Computed values

La2MgCrO6 (P-1) / HSE06 hybrid DFT / calculated lowest direct bandgap 2.45 eV / calculated band-gap energy (incl. SOC) 2.45 eV